Simulation summary

Calculations on the reaction Ru(CH2CHCHCH2)(PhEt)* → Ru(cyclo[C(CHCH3)CHCHCHCHCH])(CH2CHCHCH2)* + H* on Ru(0001) precovered with 7.5 CO per nm² (1.59 nm² cell, PhEt: ethylbenzene) with rev-vdW-DF2 (remark: this method missed its lab check on clean surfaces' barriers) yield an energy of the activated complex relative to the reactant in the gas phase of -1.51 eV and a difference in gas-referenced transition-state energy between the covered and clean surfaces (covered − clean) of 1.41 eV.
With optB88-vdW//rev-vdW-DF2, we obtain for the reaction Mo(CH2CHCH2)Cp(CO)2* → Mo(CH2CHCH2)Cp(CO)* + CO* on Mo(110) precovered with 11.4 O per nm² (1.75 nm² cell) (remark: the same calculation in rev-vdW-DF2 missed its lab check on clean surfaces' barriers; the layer has a lower arrangement that the search missed; the layer rearranges into a higher form than its reference, and a lower one may exist; only an estimate, as no saddle converged) an energy of the activated complex relative to the reactant in the gas phase of -0.14 eV and a difference in gas-referenced transition-state energy between the covered and clean surfaces (covered − clean) of 4.36 eV.
Calculations on acac dissociation from adsorbed Rh(acac)(CO)2 into Rh(CO)2* + acac* on Al-precovered Rh(211) (5.6 Al/nm²) (1.78 nm² cell, acac: acetylacetonate) with RPBE//rev-vdW-DF2 (remark: the barrier may be too high, as the path starts above the reactants' lowest state; further bonds break past the saddle) yield an energy of the activated complex relative to the reactant in the gas phase of -1.69 eV.
With r2SCAN+rVV10//rev-vdW-DF2, we obtain for the reaction Ir(MeCp)(cod)* → Ir(cyclo[CCH2CH2CHCHCH2CH2CH])(MeCp)* + H* on Ir(111) precovered with 5.6 CO per nm² (1.61 nm² cell, cod: 1,5-cyclooctadiene) (remark: the same calculation in rev-vdW-DF2 missed its lab check on clean surfaces' barriers; any barrier to entering the layer is left out) an energy of the activated complex relative to the reactant in the gas phase of -0.91 eV.